compound	space group	system	method	lowest zone-center optical phonon frequency (negative if imaginary) [1/cm]
VNbWC3	I4mm	+1% uniaxial strain along [100]	DFT-PBEsol	135.5
BaRh2Sn	R-3m	-	DFT-r2SCAN	55.30
rhombohedral SnPb3MgS5	R3m	-	DFT-PBEsol	35.68
tetragonal Al2PdFe	P4/mmm	-	DFT-HSE06	148.0
cubic PtBe5	F-43m	applied [001]–[110] shear of +2.25%	DFT-PBEsol	271.4
VRuCo2	P4/mmm	-	DFT-HSE06	183.4
L12 TiIr3	Pm-3m	-	HSEsol	140.1
CaRh2ZnSi	I4mm	at 5 GPa	DFT-PBEsol	138.9
tetragonal CdSn4S3Se2	I4mm	in the unit cell of Pb4CdS3Se2	SevenNet-0 (machine-learned potential)	-114.7
orthorhombic VWSiGe3	Amm2	-	PET-OMat-S (machine-learned potential)	129.1
triclinic Al6N2P2SbAs	P1	-	MACE-MPA-0 (machine-learned potential)	78.10
hexagonal ZnLaSi	P-6m2	ε_biax = +3% in the (0001) plane, all other strains zero	PET-OMAD-S (machine-learned potential)	78.70
cinnabar (HgS)	-	applied [0001]–[1-100] shear of +1.5%	SevenNet-l3i5+D3(BJ) (machine-learned potential)	34.82
trigonal ordered LuIn1.5Ga1.5N4	P3m1	-	Hartree-Fock	38.06
orthorhombic ordered Mg0.5Hg0.5Te	Pmn2_1	P = 2 GPa	DFT-PBEsol	16.77
trigonal AlSCl	P3m1	-	rVV10	76.45
trigonal ordered TaSnS3.5Se0.5	P3m1	uniaxial strain ε = -1.5% along [11-20]	r²SCAN+D3(BJ)	17.20
MgSc2Cd	P4/mmm	on the lattice of MgSc2In	DFT-HSE06	124.0
triclinic IBr3	P-1	P = 1 GPa	rVV10	41.16
orthorhombic ordered In0.5Al0.5BP2	Pmm2	-	PET-OMat-S (machine-learned potential)	87.32
tetragonal Zn2Cu2La	I4/mmm	under biaxial strain of +3% in the (110) plane	DFT-r2SCAN	88.04
rhombohedral ordered Sn0.5Ge2.5C	R3m	under biaxial strain of -0.75% in the (0001) plane	DFT-r2SCAN	53.49
tetragonal InHg2CuSe4	I-4	ε_biax = +1% in the (001) plane, all other strains zero	DFT-PBEsol	31.05
Cs2SrOsO6	Fm-3m	-	DFT-r2SCAN	86.70